Computed values

Compound & Space group & System & Method & Conduction band minimum below the vacuum level [eV] & measured \\
\hline
(01$\bar{1}$2)-oriented rhombohedral ZnGeF$_{6}$ surface & R$\bar{3}$, No. 148 & F-terminated, with 2 F beneath, from the bulk band edges & DFT-r2SCAN & 5.18 & - \\
(11$\bar{1}$)-oriented monoclinic ordered CuBSe$_{0.5}$S$_{1.5}$ surface & C2, No. 5 & S-terminated, with B beneath, from the bulk band edges & DFT-r2SCAN & 3.38 & - \\
(110)-oriented monoclinic ordered CuGaTe$_{1.5}$S$_{0.5}$ surface & C2, No. 5 & Cu-terminated, with Te beneath, from the bulk band edges & r²SCAN+rVV10 & 4.06 & - \\
β-cryolite (Na$_{3}$AlF$_{6}$) & Immm, No. 71 & (001) face, NaF-terminated, with NaAlF$_{4}$ beneath, from the bulk band edges & DFT-r2SCAN & 0.85 & - \\
(11$\bar{1}$)-oriented monoclinic Na$_{3}$BS$_{3}$ surface & C2/c, No. 15 & S-terminated, with Na beneath, from the bulk band edges & DFT-HSE06 & 1.87 & - \\
Ca4Ru2O9 & P21/c & (10-1) surface, ending in CaO0.5 (out of Ca3O) over half a plane of O, 3 O, CaRu2, 3 O, O and Ca3O, from the bulk band edges & DFT-r2SCAN & 3.06 & - \\
(100)-oriented orthorhombic SrCu$_{2}$S$_{2}$ surface & Pnma, No. 62 & Cu-terminated, with Cu and S beneath, from the bulk band edges & DFT-HSE06 & 3.33 & - \\
YAlS3 & Pnma & (121) surface, ending in S (out of 3 S) over 2 S (out of 3 S) and S, from the bulk band edges & DFT-r2SCAN & 3.53 & - \\
(101)-oriented tetragonal CsSH surface & I4/m, No. 87 & H-terminated, with CsS$_{2}$H beneath, from the bulk band edges & DFT-HSE06 & 0.63 & - \\
Ca2CrTaO6 & P21/c & (001) surface, ending in 2 O over CrTa, from the bulk band edges & DFT-HSE06 & 2.14 & - \\
diamond-cubic Ge & Fd-3m & (100) surface, ending in Ge over Ge, from the bulk band edges & DFT-HSE06 & 3.94 & Ge (diamond, Fd-3m): electron affinity 4 eV (300 K) \\
(010)-oriented orthorhombic Pb$_{3}$O$_{4}$ surface & Pbam, No. 55 & terminated by Pb (out of PbO), with O (out of PbO) and O beneath, from the bulk band edges & DFT-HSE06 & 2.64 & - \\